Computed values

Q: What does r2SCAN give for Cu₄Pb₄TeSSe₄ [P1̄, no. 2] (-2.4% biaxial strain in the (100) plane)?
A: The lattice constant a is 6.740 Å, the lattice constant b is 7.220 Å, the lattice constant c is 7.963 Å, the density is 7.886 g/cm³, the mean distance to the nearest neighbour is 2.573 Å and the shortest distance from Te to its first shell of neighbours is 2.671 Å.

Task: estimate the r2SCAN result for intermetallic Au₄AgIn [Cmmm, no. 65].
Answer: lattice constant a 4.955 Å, lattice constant b 8.903 Å, lattice constant c 4.958 Å, density 15.34 g/cm³ and mean distance to the nearest neighbour 2.884 Å

Task: estimate the r2SCAN result for W₂ZnY₂Pb₂O₁₂ [R3̄, no. 148] (+1% biaxial strain in the (0001) plane).
Answer: lattice constant a 5.655 Å, lattice constant c 26.33 Å, density 8.318 g/cm³, mean distance to the nearest neighbour 2.040 Å, shortest distance from Pb to its first shell of neighbours 2.537 Å and longest distance from Pb to its first shell of neighbours 2.551 Å

Task: estimate the HSE06 result for Cs2PdS2 [Cmc21] (-1.2% biaxial strain in the (100) plane).
Answer: lattice constant a 3.721 Å, lattice constant b 12.57 Å, lattice constant c 12.69 Å, density 4.882 g/cm³, mean distance to the nearest neighbour 2.813 Å and shortest distance from S to its first shell of neighbours 2.390 Å

Task: estimate the PBEsol result for intermetallic Fe₃GaAl₂ [P4/mmm, no. 123].
Answer: lattice constant a 2.845 Å, lattice constant c 8.537 Å, density 6.997 g/cm³ and mean distance to the nearest neighbour 2.462 Å

Task: estimate the HSE06 result for Al₂Zn₃S₅Se [R3, no. 146] (+3% biaxial strain in the (0001) plane).
Answer: lattice constant a 6.874 Å, lattice constant c 18.11 Å, density 3.290 g/cm³, mean distance to the nearest neighbour 2.310 Å, shortest distance from Se to its first shell of neighbours 2.406 Å and longest distance from Se to its first shell of neighbours 2.406 Å

Task: estimate the r2SCAN result for intermetallic Sr₂Au₆In [Fm3̄m, no. 225] (at 1 GPa).
Answer: lattice constant a 9.472 Å, density 11.50 g/cm³, mean distance to the nearest neighbour 2.851 Å, shortest distance from Au to its first shell of neighbours 2.704 Å, longest distance from Au to its first shell of neighbours 2.874 Å and change in volume -1.349 %

Q: What does r2SCAN give for NbHf₃C₂Si₂ [P3m1, no. 156] (+1.5% uniaxial strain along [1-100])?
A: The lattice constant a is 3.278 Å, the lattice constant c is 13.09 Å, the density is 9.759 g/cm³, the mean distance to the nearest neighbour is 2.374 Å, the shortest distance from Si to its first shell of neighbours is 2.692 Å and the longest distance from Si to its first shell of neighbours is 2.787 Å.

Q: What does r2SCAN give for BaCuAg2In [I4mm] (+3% uniaxial strain along [001])?
A: The lattice constant a is 4.894 Å, the lattice constant c is 10.23 Å, the density is 7.202 g/cm³, the mean distance to the nearest neighbour is 2.828 Å, the shortest distance from Cu to its first shell of neighbours is 2.658 Å and the longest distance from Cu to its first shell of neighbours is 2.671 Å.

Q: What does r2SCAN give for Ag₂BaGeSe₃S [Cm, no. 8] (-0.75% biaxial strain in the (010) plane)?
A: The lattice constant a is 8.294 Å, the lattice constant b is 10.10 Å, the lattice constant c is 6.420 Å, the density is 5.577 g/cm³, the mean distance to the nearest neighbour is 2.505 Å and the shortest distance from Ag to its first shell of neighbours is 2.612 Å.

Task: estimate the r²SCAN+D3(BJ) result for OF2 [Pnma] (remark: doubtful: the pseudopotential, basis or grid may have caused an error).
Answer: lattice constant a 9.581 Å, lattice constant b 3.086 Å, lattice constant c 5.309 Å and density 2.285 g/cm³

Task: estimate the r2SCAN result for intermetallic ZrPt₇ [Fm3̄m, no. 225] (+1.5% uniaxial strain along [111]).
Answer: lattice constant a 7.989 Å, density 18.98 g/cm³, mean distance to the nearest neighbour 2.806 Å, shortest distance from Pt to its first shell of neighbours 2.806 Å, longest distance from Pt to its first shell of neighbours 2.843 Å and mean transverse strain -0.481 %

Q: What does HSE06 give for Na₂CN₂ (sodium carbodiimide) [C2/m, no. 12] (+2% biaxial strain in the (001) plane)?
A: The lattice constant a is 5.113 Å, the lattice constant b is 5.087 Å, the lattice constant c is 5.482 Å, the density is 2.129 g/cm³, the mean distance to the nearest neighbour is 1.697 Å and the shortest distance from N to its first shell of neighbours is 1.232 Å.

Task: estimate the HSE06 result for the thallium copper selenide TlCu₃Se₂ [C2/m, no. 12] (+3% biaxial strain in the (001) plane).
Answer: lattice constant a 15.70 Å, lattice constant b 4.128 Å, lattice constant c 8.326 Å, density 7.379 g/cm³, mean distance to the nearest neighbour 2.573 Å and shortest distance from Se to its first shell of neighbours 2.402 Å

Task: estimate the r2SCAN result for the hafnium lead oxide Hf₃PbO [Cmcm, no. 63] (-1% biaxial strain in the (010) plane).
Answer: lattice constant a 3.230 Å, lattice constant b 11.73 Å, lattice constant c 9.440 Å, density 14.09 g/cm³, mean distance to the nearest neighbour 2.396 Å and shortest distance from Hf to its first shell of neighbours 2.209 Å

Task: estimate the r2SCAN result for intermetallic Sr₃CaAu₆Ag₂ [F222, no. 22].
Answer: lattice constant a 7.664 Å, lattice constant b 9.522 Å, lattice constant c 16.39 Å, density 9.444 g/cm³, mean distance to the nearest neighbour 2.906 Å and shortest distance from Ca to its first shell of neighbours 3.265 Å